DFT results

substrate-free Hf$_{0.5}$Zr$_{0.5}$O$_2$ film 2 cation layers thick, cut parallel to the (101) plane of the tetragonal P42/nmc crystal, indexed on a 3.6 × 3.6 × 5.2 Å cell, Hf and Zr in alternate planes, in-plane lattice relaxed, with areas as cut, bare by r2SCAN on r2SCAN+rVV10 geometries (remark: not checked against measurements; the film left that phase as it relaxed, and what it became depends on the search) -> surface excess energy per unit area relative to the parent crystal, averaged over both sides 0.872 J/m^2, ΔE vs. bulk monoclinic (P21/c) 727.3 meV per cation, magnitude of the vacuum potential step across the slab 0.00 eV
polar o-phase (Pca21) HfO$_2$ (111) film with 2 layers of metal ions and vacuum on both sides, polar axis c, 1×2 cell, with 1 × (O²⁻ added on the positive face and O²⁻ taken off on the negative face) per 90 Å² cell, faces named by its polarization as cut by HSE06 on r2SCAN+rVV10 geometries (remark: not checked against measurements; the film left that phase as it relaxed, and what it became depends on the search) -> surface excess energy per unit area relative to the parent crystal, averaged over both sides 1.182 J/m^2, ΔE vs. bulk monoclinic (P21/c) 901.2 meV per cation, ΔE per added surface charge pair vs. the bare slab (ΔE < 0 is favorable) -0.473 eV, vacuum level of the positively polarized surface relative to the negatively polarized surface -0.50 eV
polar o-phase (Pca21) ZrO$_2$ (001) film with 6 layers of metal ions and vacuum on both sides, polar axis c, with 2 H2O taken up on each face per 27 Å² cell, faces named by its polarization as cut by r2SCAN+rVV10 (remark: not checked against measurements; the film left that phase as it relaxed, and what it became depends on the search) -> slab energy in excess of the bulk crystal and free H$_2$O at 0 K, divided by the total area of both surfaces -0.135 J/m^2, E − E$_{ref}$ (ref.: bulk monoclinic P21/c with isolated H$_2$O at 0 K) -2.8 meV per cation
a free-standing (0001) film of 4 cation layers cut from wurtzite (P63mc) GaN, bare, faces named by its polarization as cut by one-shot HSE06 on r2SCAN+rVV10 orbitals and geometries (remark: not checked against measurements; the film left that phase as it relaxed, and what it became depends on the search) -> surface excess energy per unit area relative to the parent crystal, averaged over both sides 2.263 J/m^2, excess energy over wurtzite bulk (P63mc) 620.2 meV per cation